compound  case  theory  remark  result
adsorbed Ir(CH$_{3}$C(O)CHC(CH$_{2}$)O)(CO)$_{2}$ on the aluminum/iridium-terminated (110) surface of IrAl  -  rev-vdW-DF2  -  net Bader charge on the adsorbate -1.80 e; work function change on adsorption (one adsorbate per 1.79 nm²) -0.14 eV; highest harmonic wavenumber of the adsorbate 3150 cm-1
CH$_{2}$/MoSi$_{2}$(110) (tetragonal phase, Mo/Si-terminated)  -  rev-vdW-DF2  -  net Bader charge on the adsorbate -1.35 e; work function change on adsorption (one adsorbate per 1.25 nm²) -0.16 eV; highest harmonic wavenumber of the adsorbate 2987 cm-1
SiMe4 adsorbed on Si(111), with one CH3 on each top Si atom  non-dissociative adsorption, θ = 0.87 nm⁻²  r2SCAN+rVV10  -  net Bader charge on the adsorbate 0.00 e; vacuum level shift on adsorption -0.01 eV
HCl on clean Ta-terminated θ-TaN(0001)  non-dissociative adsorption, θ = 1.12 nm⁻²  r2SCAN+rVV10  the surface is metastable, as it has a lower form; at best metastable, as a reacted form is lower in r2SCAN+rVV10  net Bader charge on the adsorbate -0.04 e; work function change on adsorption -0.71 eV